## V_O in amorphous In-Ga-Zn-O (In:Ga:Zn = 2:3:1 at. ratio), 174-atom sample no. 1
HSE06 (relaxed in HSE06) results
remark: a learned potential made the glass; not checked against measurements
percolation threshold energy for long-range hopping above the most stable site, charge state +2: 1.69 eV

## a-InGaZnO4 (low density, 5.24 g/cc), In atom (bonded to 4 O; to 5 O without the defect; 2.19 Å from the defect) at an O vacancy (charge 0; the missing O was bonded to 2 In and 2 Zn; nearest metals In at 1.8 Å, In at 2.2 Å, Zn at 2.5 Å and Zn at 2.6 Å)
r²SCAN results
remark: such values missed their lab check, which had only other elements; a learned potential made the glass
C_Q(¹¹⁵In): -152 MHz
electric field gradient asymmetry parameter: 0.89

## clean (11-20) surface of InN, reaction Mg (adatom) + In (top layer) → Mg (top layer) + In (adatom) (an adatom's exchange into the top layer), 1.40 nm² cell
transition-state theory on RPBE//r2SCAN+rVV10 results
remark: not checked against measurements
log₁₀ of the first-order rate constant for barrier crossing at 400 °C, in s⁻¹: 9.6
log₁₀ of the first-order rate constant for barrier crossing at 550 °C, in s⁻¹: 10.2
log₁₀ of the first-order rate constant for barrier crossing at 700 °C, in s⁻¹: 10.5

## beta-N4Si3, (O_N–C_N) defect complex, charge 0, on the N site with 3 Si at 1.73 to 1.74 Å and the N site with 3 Si at 1.73 Å, atom: O with 3 Si at 1.75 to 1.86 Å, part of the defect
r²SCAN results
ground-state Bader charge of O: -1.69 e

## a-SiO2 with a surface OH coverage of 4.1 per nm², (cyclopentadienyl)tris(dimethylamido)hafnium adsorbed on a full inhibitor layer of benzotriazole (bound by benzotriazole + OH* → C6H4N3* + H2O; 2.1 per nm²), less one molecule per cell,, 1.45 nm² cell, gas at 10 Pa
transition-state theory on rev-vdW-DF2//r2SCAN+rVV10 results
remark: not checked against measurements; one patch of a glass that a learned potential made; the reference layer relaxed to a lower form; the slab has a lower form; with estimated vibrations
log10 θeq of the intact molecule at 250 °C, neglecting reactions: -7.8

## hydroxylated m-ZrO2(-111) slab with 4.5 bridge-bonded OH per nm² of surface, surface Zr atom (bonded to 6 O, and to N of the adsorbate; 1.5 Å below the adsorbate-free surface's top heavy atom) beside the adsorbed product of the step O-Zr(NMe2)3* + H2O → O-Zr(NMe2)2(OH)* + HNMe2 (earlier: Zr(NMe2)4 binds at O-H and loses NMe2 as HNMe2), coverage 0.75 per nm²
PBEsol ΔSCF on r2SCAN+rVV10 geometries results
remark: its lab check passed, but had no case like this; the product may have lower forms; less sure for a transition metal in a compound
Zr 3d5/2 binding energy shift relative to the substrate peak: -0.09 eV

## a-In-Zn-O (cation ratio In:Zn = 2:1), In atom (bonded to 5 O; 3.05 Å from the defect) at interstitial H (charge -1; as H on metal; nearest metals Zn at 1.6 Å, In at 2.1 Å, In at 3.1 Å, In at 3.6 Å and Zn at 3.6 Å)
r²SCAN results
remark: such values missed their lab check, which had only other elements; a learned potential made the glass; usually not the lowest form at this charge
C_Q(¹¹⁵In): 246 MHz
electric field gradient asymmetry parameter: 0.20

## single-atom F adsorbate on the Mo(321) facet
RPBE//rev-vdW-DF2 results
remark: the same calculation in rev-vdW-DF2 missed its lab check
adsorption energy E_ads (negative = bound): -5.36 eV
ΔE_form (ref. HF(g) and H2(g)): -1.68 eV

## pristine (100) surface of TiN, reaction [C2H3O2]* + Ru(dmbd)(CO)3 → [C2H3O2]Ru(dmbd)(CO)2* + CO (Ru(dmbd)(CO)3 = tricarbonyl(2,3-dimethylbutadiene)ruthenium) at a full inhibitor layer of acetic acid (bound by AcOH → C2H3O2* + ½ H2; 5.6 per nm²), 1.78 nm² cell
rev-vdW-DF2//r2SCAN+rVV10 results
remark: not checked against measurements; from a constrained structure, not a true saddle; its electronic state is in doubt
Ea from the adsorbed state: 4.42 eV

## isolated neutral Cl–Mo atom pair, lowest electronic state found, relative to the separate atoms
scalar-relativistic CCSD(T) results
remark: not checked against measurements
interaction potential at an internuclear distance of 0.7 Å: 467.7 eV
interaction potential at an internuclear distance of 0.8 Å: 294.7 eV
interaction potential at an internuclear distance of 0.9 Å: 184.8 eV
interaction potential at an internuclear distance of 1 Å: 115.9 eV
interaction potential at an internuclear distance of 1.1 Å: 74.52 eV
interaction potential at an internuclear distance of 1.2 Å: 47.90 eV

## H/Si(110) (1 H on each first-layer Si), reaction PCl3 → PCl2* + Cl* (opening one of the surface's Si-Si bonds), 1.25 nm² cell, gas at 10 Pa
transition-state theory on r2SCAN+rVV10 results
remark: this method missed its lab check on sticking probabilities; with estimated vibrations
log10 of the forward prefactor in s⁻¹ at 250 °C, with the adsorbed state as the initial state: 12.1
log k (base 10, k in s⁻¹) for the surface reaction from the adsorbed state at 250 °C: -10.0

## a Si dangling bond (backed by three C) with added O near the interface of SiO2 on the polar faces of 4H-SiC, 0.8 Å into the 4H-SiC from interface 1, the Si face, (0001), of 4H-SiC against SiO2
r²SCAN results
remark: one site in one model; the site was built around H, so may be tight; a lower structure may be missing; the passivant also bonds to other atoms; not checked against measurements
binding energy of O relative to a free O atom (positive if bound), charge state -1 before and after binding: 7.40 eV
Eb vs. free O atom (EF = Ev + Eg/2 in 4H-SiC, > 0 if bound): 6.03 eV
energy released on binding a free O atom with the Fermi level at the bottom of the 4H-SiC conduction band: 7.33 eV

## gas-phase dissociation tBuCOOH⁺ → (CH3)3CCO2 + H⁺, parent molecule: pivalic acid
ωB97M-V//ωB97X-D3(BJ) results
remark: not checked against measurements
reaction energy for dissociation at 0 K: 8.27 eV

## corundum (Al2O3), point defect H_i, charge 0, spin 1/2, about S6 symmetry, nucleus: Al with 6 O at 1.85 to 1.98 Å, 2.77 Å from the atom with the most spin, mean of 6 alike
PBEsol on HSE06 geometries results
remark: this charge is never the stable one
²⁷Al nuclear quadrupole coupling constant (NQCC): 1.64 MHz
N↑ − N↓ in the atom's Voronoi cell: 0.000 electrons

## Au3Hf in Pmmn, r2SCAN structure, axes a < c < b
HSE results
vF (Fermi-surface average): 7.50 ×10⁵ m/s

## initially bare Ge(100), with buckled dimers (p(2×2)), after adsorbing 12.5 H per nm², reaction 1/2 H2(g) → H(surface), 1.28 nm² cell
rev-vdW-DF2//r2SCAN+rVV10 results
remark: r2SCAN+rVV10 missed its lab check on metals; a rebuilt layer, which a real surface needn't reach
mean ΔE_rxn from zero up to this coverage: -0.16 eV
average ΔE of reaction over the coverage range from 9.4 per nm² to the present coverage: 0.20 eV

## clean Ru(0001) surface, reaction C6H15O3Si* + H2O → Si(nPr)(OMe)3 + OH* at a full inhibitor layer of trimethoxy(propyl)silane (bound by Si(nPr)(OMe)3 → SiC6H15O3* + ½ H2; 1.9 per nm²), 1.57 nm² cell
r2SCAN+rVV10 results
remark: this method missed its lab check on layers' densities and losses
Ea from the adsorbed state: 1.00 eV
transition-state level, with the zero of energy at the separated reactants: 0.54 eV
reaction energy to the adsorbed products, relative to the separated reactants: -0.65 eV
ΔEr for non-interacting reactants going to non-interacting products: 0.65 eV
E_des of the gaseous product: 1.30 eV

## Pca2_1 ZrO2:(Al,Ti) with 12.5% Al and 6.25% Ti on the cation sublattice and 3.12% charge-compensating V_O on the O sublattice, stress-free, one quasi-random Zr26Al4Ti2O62 cell
DFT-LDA results
remark: not checked against measurements; uncertain, as one strain is very soft
polycrystalline bulk modulus in the Hill approximation: 172 GPa
GH: 78 GPa

## the gas-phase dissociation TiCpF2⁺ → TiCpF + F⁺
ωB97M-V//ωB97X-D3(BJ) results
remark: not checked against measurements
reaction energy for dissociation at 0 K: 15.70 eV

## clean Ru(0001) surface versus an a-SiO2 surface with 4.1 OH groups per nm², initial uptake of tricarbonyl(trimethylenemethane)ruthenium after the inhibitor aniline (100 Pa; a full layer wherever it stays), precursor at 10 Pa
transition-state theory on rev-vdW-DF2//r2SCAN+rVV10 (no better than guessing on published processes) results
remark: this method missed its lab check on sticking probabilities; first steps on ideal surfaces, not a film's selectivity; one patch of a glass that a learned potential made; the reference surface relaxed to a lower form; the slab has a lower form; this approach missed its lab check on selectivity; uptake on Ru(0001) may be too high
log10 uptake rate on Ru(0001) minus log10 uptake rate on SiO2 at 150 °C: 8.7

## substrate-free HfO2 film 7 cation layers thick, cut parallel to the (112) plane of the tetragonal P42/nmc crystal, indexed on a 3.6 × 3.6 × 5.2 Å cell, bare
r2SCAN+rVV10 results
remark: not checked against measurements; the film left that phase as it relaxed, and what it became depends on the search
mean metal–ligand bond distance ⟨d⟩ in metal layer 1 numbered from the termination with the higher vacuum level: 2.064 Å
mean metal–ligand bond distance ⟨d⟩ in metal layer 2 numbered from the termination with the higher vacuum level: 2.084 Å
mean metal–ligand bond distance ⟨d⟩ in metal layer 3 numbered from the termination with the higher vacuum level: 2.126 Å
mean metal–ligand bond distance ⟨d⟩ in metal layer 4 numbered from the termination with the higher vacuum level: 2.121 Å
mean metal–ligand bond distance ⟨d⟩ in metal layer 5 numbered from the termination with the higher vacuum level: 2.121 Å
mean metal–ligand bond distance ⟨d⟩ in metal layer 6 numbered from the termination with the higher vacuum level: 2.081 Å

## the gas-phase dissociative electron attachment e⁻ + Zr(SiH3)(OMe)3 → Zr(SiH3)(OMe)2⁻ + OCH3
r2SCAN-D4//ωB97X-D3(BJ) results
remark: not checked against measurements; a ground state's spin is unsure
thermodynamic threshold energy at 0 K: 4.19 eV

## amorphous indium gallium oxide (In:Ga = 2:1 in atomic ratio) with interstitial oxygen, at a site where it rests at charge 0 as a peroxide ion, with O bonded to In at 2.10 Å, In at 2.12 Å, and O bonded to In at 2.27 Å, In at 2.33 Å, Fermi level at the conduction band minimum, against ½O2
HISS results
remark: a learned potential made the glass; not checked against measurements, and a related check on crystals missed; a single hole may be bound too weakly; one site in one model
charged-state formation energy (q = -1): 0.51 eV

## reaction of H2O2 with Al(OH)F(H2O)–OAl(OH)2(H2O) (model compound for Al2O3) in water that cleaves the Al–O linkage but not the reagent's O–O bond, 3 further explicit waters, etchant at 1 mol/L, a path on which the metal first binds the new group
ωB97M-V/SMD//B3LYP-D4 results
remark: this method missed its lab check; the metal has fewer neighbors than in many solids, so may react far more easily than its film; the metal may hold too few waters; ωB97M-V's barriers on metals are below measured ones; forms with a further bridge, which can be much lower, were left out
Gibbs free energy barrier at 25 °C (largest rise from the reactants or any preceding minimum): 45.8 kJ/mol
log10 k (Eyring, per bond, k in s⁻¹, 25 °C, 1 M etchant): 4.8

## gas-phase dissociation Ru(Me-amd)(CO)⁺ → Ru(CO)⁺ + Me-amd, Me-amd: N,N'-dimethylacetamidinato
ωB97M-V//ωB97X-D3(BJ) results
remark: not checked against measurements
reaction energy for dissociation at 0 K: 4.36 eV

## clean W(110) surface, reaction Mo(CO)6 → Mo(CO)5* + CO* at a full inhibitor layer of butanal (bound by butanal → C4H7O* + ½ H2; 4.0 per nm²), 1.48 nm² cell
r2SCAN+rVV10 results
remark: not checked against measurements; the inhibitors move aside, over an unknown barrier
reaction energy to the adsorbed products, relative to the separated reactants: -0.69 eV

## [WO2(HPO4)(OH)2(H2O)]²⁻(aq) + H3PO4(aq) ⇌ [WO2(HPO4)(H2PO4)(OH)(H2O)]²⁻(aq) + H2O, ligand, in any protonation state: phosphate
PBE0-D3(BJ)/SMD//B3LYP-D4 with no outer waters results
remark: not checked against measurements, and ωB97M-V/SMD's mean absolute error on binding constants is 8.1 log units
logarithmic equilibrium constant log K at 25 °C: 10.1

## amorphous Ga2O3, O atom (bonded to 4 Ga; 2.90 Å from the defect) at an O vacancy (charge +2; the missing O was bonded to 3 Ga; nearest metals Ga at 2.3 Å, Ga at 2.4 Å, Ga at 2.7 Å, Ga at 3.0 Å and Ga at 3.3 Å)
r²SCAN results
remark: such values missed their lab check; a learned potential made the glass
¹⁷O quadrupolar coupling constant C_Q: 3.12 MHz
electric field gradient asymmetry parameter: 0.53

## CH3CHCH3 adsorbed on Si-terminated C49-TiSi2(021) (axes a < c < b)
rev-vdW-DF2 results
remark: this method missed its lab check
ΔE_form (ref. CH4(g) and H2(g)): 1.09 eV

## 4H-SiC in P63mc, Ti on C's site, on the 2b site with 4 Si neighbours at a mean 1.88 Å, with the pure elements as reservoirs
rev-vdW-DF2 with HSE06 band edges results
remark: not converged with the cell's size; not checked against measurements
formation energy for EF in the middle of the band gap: 6.42 eV
ground-state defect charge for EF − EV = Eg/2: 1 e

## amorphous 1:3:6 indium-gallium-zinc oxide, O atom (bonded to 1 Ga and 3 Zn; 3.57 Å from the defect) at an O vacancy holding one H (charge +1; as H on metal; the missing O was bonded to 1 In and 2 Zn; nearest metals Zn at 1.9 Å, In at 2.1 Å, Zn at 2.4 Å, Zn at 3.0 Å and Zn at 3.0 Å)
r²SCAN results
remark: not checked against measurements; a learned potential made the glass; without the cell's charged background, about 0.2 eV higher per unit of positive charge; with the core hole its sign may differ
initial-state ΔBE(O 1s) vs. the O mean in the defect-free film: 0.51 eV
initial-state ΔBE(O 1s) vs. the same atom without the defect: 0.12 eV

## cation–anion codoped Pca2₁ HfO2 (Ta on 6.25% of cation sites, N on 3.12% of anion sites), stress-free, one quasi-random Hf30Ta2O62N2 cell
GGA-PBEsol results
remark: not checked against measurements
a-axis lattice constant: 5.225 Å
b: 5.008 Å
unit-cell parameter c: 5.040 Å